Calculated properties

Crystal & Space group & System & Functional & Remark & Result \\
\hline
TiBr4 adsorbed on TiN(111), with a full layer of NH in the places of the next N & - & coverage 1.08 per nm², intact & r²SCAN+rVV10 & an idealized termination & surface deformation energy 0.05 eV; adsorbate distortion energy 0.19 eV; adsorbate-surface interaction energy relative to the deformed fragments -1.48 eV; E$_c$^nl contribution to E$_{ads}$ -0.40 eV; ΔE$_{ZPE}$ on adsorption -0.01 eV; ω$_{max}$ of the adsorbate (harmonic) 375 cm-1 \\
the gas-phase abstraction SiH3N(CH3)2 + Br → SiH2N(CH3)2 + HBr & - & - & CCSD(T)//ωB97X-D3(BJ) & - & enthalpy change from reactants to products at 298 K 7.9 kJ mol⁻¹ \\
bare monoclinic HfO2(001) & - & surface Hf atom (bonded to 4 O, and to 2 F of the adsorbate; 0.8 Å below the adsorbate-free surface's top heavy atom) beside reacted SiF4 (split into F3Si (on Hf and O) and F (on Hf)), coverage 0.95 per nm² & PBEsol ΔSCF on r²SCAN+rVV10 geometries & its lab check passed, but had no case like this; the surface is metastable, as it has a lower form; other products may be lower; less sure for a transition metal in a compound & ΔBE(Hf 4f7/2) vs. the substrate peak 0.32 eV \\
rocksalt MgO with 2 substitutional Y_Mg and 1 V_Mg per 16 f.u. & - & lowest arrangement found, stress-free, space group C2 & r²SCAN+rVV10 & not checked against measurements & effective number of neighbours coordinating yttrium 5.8; largest yttrium shift from the ideal position 0.16 Å; largest oxygen shift from the ideal position 0.19 Å \\
α-cristobalite SiO$_2$(101) with a single-silanol density of 4.9 nm⁻² & - & reaction Sn-O-H* + Ti(OMe)4 → Sn-O-Ti(OMe)3* + MeOH (next cycle's ligand exchange; following O-H* + SnCl4 → O-SnCl3* + HCl and then O-SnCl3* + H2O → O-SnCl2(OH)* + HCl and then O-SnCl2(OH)* + H2O → O-SnCl(OH)2* + HCl and then O-SnCl(OH)2* + H2O → O-Sn(OH)3* + HCl; the grafted Sn is bonded to one O and one OH of the surface), 1.63 nm² cell & r²SCAN+rVV10 & other bonds change too; the starting surface has a lower form & final-state Ti–O bond length (new bond) 1.80 Å \\
pristine β-Si$_3$N$_4$(0001) & - & C atom (bonded to O and Mo, and to N of the surface; one of 2 alike) of intact adsorbed Mo(CO)6, coverage 0.67 per nm² & r²SCAN ΔSCF on r²SCAN+rVV10 geometries & not checked against measurements; the surface is metastable, as it has a lower form; at best metastable, as a reacted form is lower; less sure, as electrons probably drifted into a level that the hole pulls down & C 1s binding energy shift referenced to the C bonded to O and Mo in gas-phase hexacarbonylmolybdenum -0.94 eV; final-state (screening) part of the C 1s shift (relative to C bonded to O and Mo in gaseous hexacarbonylmolybdenum) -1.71 eV \\
tantalum diboride & P6/mmm & niobium diffusion via vacancies, on Ta's site, paired with a vacancy of Ta & r²SCAN & not checked against measurements; the ideal crystal is unstable in this method; activation energies built on it missed their lab check & in-plane migration barrier, (001) plane 6.14 eV; upper bound on the barrier to 3D long-range migration, E$_m$ 8.36 eV; E$_{saddle}$,max (solute hops) − E$_{min}$ (solute–vacancy pair) 5.96 eV \\
amorphous phase of In-Ga-Zn-O with 1:1:4 cation stoichiometry & - & O atom (neighbours Zn at 1.94 Å (which has 4 O), Ga at 1.99 Å (4 O), Zn at 2.09 Å (4 O), In at 2.16 Å (5 O); 2.35 Å from the defect) at an O vacancy holding one H (charge +1; as H on metal; the missing O was bonded to 2 Ga and 2 Zn; nearest metals Ga at 1.8 Å, Ga at 1.9 Å, Zn at 2.5 Å, Zn at 2.7 Å and Zn at 3.3 Å) & LAK ΔSCF on r²SCAN geometries & not checked against measurements; a learned potential made the glass; includes a lasting rearrangement of the glass; without the cell's charged background, about 0.2 eV higher per unit of positive charge & E$_B$(O 1s) − ⟨E$_B$(O 1s, defect-free film)⟩ 0.42 eV \\